Calculated properties

TiN (100), bare, bis(ethylcyclopentadienyl)ruthenium adsorbed on a full inhibitor layer of bis(dimethylamino)dimethylsilane (bound by SiMe2(NMe2)2 → SiC4H12N* + C2H6N*; 1.1 per nm²), less one molecule per cell,, 1.78 nm² surface unit cell; r2SCAN+rVV10; shortest distance from the molecule's H to the surface's Ti: 2.40 Å; height of the precursor's Ru above the undisturbed layer's top heavy atom: 1.8 Å; net Bader charge of the adsorbed molecule: -0.06 e